DFT results

an interstitial O2 molecule in amorphous In-Zn oxide (In:Zn = 1:2), at a site beside a void where it rests at charge -1 as a superoxide ion, with O bonded to Zn at 2.08 Å, Zn at 2.15 Å, Zn at 2.49 Å, and O bonded to In at 2.22 Å, In at 2.47 Å, Fermi level at the conduction band minimum, against O2 gas by HSE06 (relaxed in HSE06) (remark: a learned potential made the glass; not checked against measurements, and a related check on crystals missed; without dispersion; one site in one model; includes a lasting rearrangement of the glass) -> formation energy (charge -1) 0.79 eV
cyclo[CH(SiH2)CHCHCHCH](ads) on TiSi(210) (Si-terminated, axis convention b < c < a) by RPBE//rev-vdW-DF2 (remark: the same calculation in rev-vdW-DF2 missed its lab check) -> formation energy (against SiH4(g), CH4(g) and H2(g)) 6.43 eV
self-trapped holes (a peroxide at charge +2) in amorphous In-Ga-Zn oxide (In:Ga:Zn = 1:1:4), on atoms within a few Å of an O site at the top of the valence band, originally bonded to Zn at 1.90 Å, Zn at 2.00 Å, Zn at 2.04 Å, Zn at 2.05 Å, Fermi level at the conduction band minimum, against the perfect film by HISS (remark: a learned potential made the glass; not checked against measurements, and a related check on crystals missed; one site in one model; includes a lasting rearrangement of the glass) -> formation energy (charge +2) 4.10 eV
one Cl atom replacing one O atom in amorphous Ga-Zn oxide (Ga:Zn atomic ratio 1:2), O site whose first shell was Zn at 1.90, 1.92, 1.95 and 2.04 Å, electron chemical potential at the CBM, atomic chemical potentials set by ½Cl2 and ½O2 by DFT-r2SCAN (remark: a learned potential made the glass; not checked against measurements; one site in one model; includes a lasting rearrangement of the glass) -> formation energy (charge +1) 1.26 eV
adsorbed cyclo[C(CH2CH3)(SiI2)CHCHCHCH] on the Ni-terminated δ-Ni2Si(100) surface (axes b < a < c) by rev-vdW-DF2 (remark: this method missed its lab check; some starts fell apart, so it may be short-lived) -> formation energy (against CH4(g), SiH4(g), HI(g) and H2(g)) 2.29 eV
amorphous indium gallium zinc oxide (In:Ga:Zn = 2:1:2 in atomic ratio) with interstitial oxygen, relative to (1/2)O2 with EF at the CB minimum, site whose relaxed q = 0 state is a peroxy group, bonds in Å: first O to Ga 2.05 and In 2.24, second O to Ga 1.91 and In 2.21 by DD-PBE0 (remark: a learned potential made the glass; not checked against measurements, and a related check on crystals missed; a single hole may be bound too weakly; one site in one model) -> formation energy (charge -1) 0.21 eV
cyclo[C(O)CHCHCHCHCHCHCH](ads) on Cu(111) by rev-vdW-DF2 (remark: this method missed its lab check) -> formation energy (against H2O(g), CH4(g) and H2(g)) 9.73 eV
cyclo[C(C)CCCCHCH](ads) on Ru(10-15) by optB88-vdW//rev-vdW-DF2 (remark: the same calculation in rev-vdW-DF2 missed its lab check) -> formation energy (against CH4(g) and H2(g)) 8.11 eV
N on O's site in amorphous In-Ga-Zn oxide (In:Ga:Zn = 2:3:1), at an O site originally bonded to Ga at 1.83 Å, In at 2.01 Å, In at 2.33 Å, Fermi level at the conduction band minimum, against ½N2 and ½O2 by HISS (remark: a learned potential made the glass; not checked against measurements, and a related check on crystals missed; a single hole may be bound too weakly; one site in one model) -> formation energy (charge 0) 4.60 eV
Cp adsorbed on Rh(111) precovered with 3.0 I per nm², 1.01 nm² cell by r²SCAN+rVV10//rev-vdW-DF2 (remark: the same calculation in rev-vdW-DF2 missed its lab check on clean surfaces; the slab's lower magnetic state isn't used) -> formation energy (against CH4(g) and H2(g)) 4.19 eV, change in adsorption energy from the clean surface (positive if weaker) 0.17 eV
SiH adsorbed on SiCl-precovered Mo(110) with 7.1 SiCl per nm², A = 1.12 nm² by r²SCAN+rVV10//rev-vdW-DF2 (remark: the same calculation in rev-vdW-DF2 missed its lab check on clean surfaces) -> formation energy (against SiH4(g) and H2(g)) -1.01 eV, change in adsorption energy from the clean surface (positive if weaker) 0.61 eV
one N atom replacing one O atom in amorphous Ga-Zn oxide (Ga:Zn atomic ratio 1:1), at an O site with original bond lengths of 1.80 and 1.83 Å (Ga–O) and 1.95 Å (Zn–O), EF at the CBM, relative to ½N2 and ½O2 by DFT-HSE06 (remark: a learned potential made the glass; not checked against measurements, and a related check on crystals missed; a single hole may be bound too weakly; one site in one model) -> formation energy (charge 0) 4.60 eV
BO* on Ni/Si-terminated NiSi(111) by RPBE//rev-vdW-DF2 (remark: the same calculation in rev-vdW-DF2 missed its lab check) -> formation energy (against BH3(g), H2O(g) and H2(g)) -1.77 eV
surface-bound MoO2(HBr)(NH2)Br on (001)-oriented, Mo/N-terminated beta-phase Mo2N by r²SCAN+rVV10//rev-vdW-DF2 (remark: the same calculation in rev-vdW-DF2 missed its lab check; some starts fell apart, so it may be short-lived) -> formation energy (against Mo(s), HBr(g), NH3(g), H2O(g) and H2(g)) -6.34 eV
VN (vanadium(III) nitride) [P-6m2], neutral vanadium vacancy (Vac_{V}) by PBEsol on r²SCAN geometries (remark: not checked against measurements) -> formation energy (against bulk V) 4.79 eV
CCC adsorbed on the Ir(111) surface by r²SCAN+rVV10//rev-vdW-DF2 (remark: the same calculation in rev-vdW-DF2 missed its lab check) -> formation energy (against CH4(g) and H2(g)) 5.87 eV